Simulation summary

Task: estimate the r2SCAN+U result for Ba2F11Mo2 (P3_2).
Answer: volume 16 Å³ per atom

Task: estimate the r2SCAN+rVV10 result for ordered CdTe0.75Se0.25 (R3m).
Answer: bulk over shear modulus 3.27, longitudinal sound speed 3.32 km/s, transverse sound speed 1.55 km/s, mean sound speed 1.74 km/s, Debye temperature 162 K and minimum lattice thermal conductivity 0.35 W/(m K)

Task: estimate the r2SCAN+rVV10 shifted to the HSE06 gap result for F2O3Rb8 (C2/m).
Answer: refractive index at long wavelengths 1.70, electronic permittivity 2.88, refractive index at 589 nm 1.91, birefringence at long wavelengths 0.050, birefringence at 589 nm 0.184 and onset of direct absorption at 1 per μm 2.12 eV

Q: What does r2SCAN+rVV10 give for C20H32MnN6O12 (P-1)?
A: The magnetisation is 0.092 T.